Computed values

crystal; symmetry; experimental value; method; remark; result
SrZrO3; Imma; SrZrO3 (Pnma): formation enthalpy -1767.3 kJ/mol (298 K); DFT-PBE; doubtful: it includes the strain energy of another functional's geometry; formation energy from the elements -3.3 eV/atom
Ru2Rh3CoAl6; Pmmm; -; DFT-PBE; -; calculated electronic band gap 0.0 eV